At the MS2 level, TlPbGaH6 in P3m1 shows a volume per atom of 13.5 Å³ per atom. At the DFT-PBEsol level, FrGaO2 in I-42d shows a volume per atom of 18.1 Å³ per atom.